1. gas-phase protolysis Ru(C2H5)Cp(CO)2 + HI → Ru(C2H5)I(CO)2 + CpH: ωB97X-D3(BJ) r(Ru–I) for the bond formed in the first product 2.61 angstrom, Mayer bond order of the new Ru-I bond in the first product 0.91, charge on Ru in the first product from Hirshfeld population analysis 0.31 e, r(H–C) for the bond formed in the second product 1.11 angstrom, Mayer bond order (MBO) of the newly formed H–C bond in the second product 0.92
2. gaseous RuI2(CO)2⁺, doublet, cation of: dicarbonyldiiodoruthenium: ωB97X-D3(BJ) central atom–ligand distance d(Ru–I) 2.498 angstrom, central atom–ligand distance d(Ru–C) 1.857 angstrom, carbon–ruthenium–carbon angle 88 degrees, θ_min(C–Ru–I) 96 degrees, largest C–Ru–I bond angle 97 degrees, iodine–ruthenium–iodine angle 162 degrees
3. gaseous RuI, name: ruthenium monoiodide: ωB97X-D3(BJ) internuclear separation R(Ru–I) 2.515 angstrom